We ran HISS on cubic LiRh2Si [Fm-3m] and found that its density of states within about 0.2 eV of the Fermi level is 0.171 states/eV per atom and its mean Fermi velocity is 12.39 10⁵ m/s. We ran DFT (LDA) on orthorhombic Pt3Mg [Cmmm] and found that its density of states within about 0.2 eV of the Fermi level is 0.712 states/eV per atom and its mean Fermi velocity is 5.169 10⁵ m/s. We ran DFT-PBEsol on trigonal CaLaPt2Zn2 [P-3m1] (keeping the SrLaPt2Zn2 lattice) (remark: doubtful) and found that its density of states within about 0.2 eV of the Fermi level is 0.604 states/eV per atom. When tetragonal Si7C [P-4m2] (at 15 GPa) is calculated with DFT-HSE06, the density of states within about 0.2 eV of the Fermi level is 0.017 states/eV per atom. We ran MS2 on cubic ZrPd2In [Fm-3m] and found that its density of states within about 0.2 eV of the Fermi level is 0.659 states/eV per atom and its mean Fermi velocity is 4.034 10⁵ m/s. When orthorhombic TaMnIrNi [Pmmm] (keeping the VMnIrNi lattice) is calculated with DFT-PBEsol, the density of states within about 0.2 eV of the Fermi level is 0.679 states/eV per atom, the mean Fermi velocity is 3.876 10⁵ m/s, the spin polarisation near the Fermi level is 1.53 % and the largest spin moment on one atom is 1.284 μB. We ran MS-B86bl on TiZrCu2 [P4mm] (on the lattice of HfZrCu2) and found that its density of states within about 0.2 eV of the Fermi level is 0.677 states/eV per atom and its mean Fermi velocity is 3.802 10⁵ m/s. We ran DFT-r2SCAN on trigonal MgLaNi2P2 [P-3m1] and found that its density of states within about 0.2 eV of the Fermi level is 0.478 states/eV per atom, its Drude plasma energy (mean over directions) is 3.905 eV, its Drude plasma energy (in the basal plane) is 3.846 eV, its Drude plasma energy (along c) is 4.023 eV, its resistivity times mean free path, ρλ (mean over directions) is 15.23 10⁻¹⁶ Ω m² and its resistivity times mean free path, ρλ (in the basal plane) is 15.09 10⁻¹⁶ Ω m².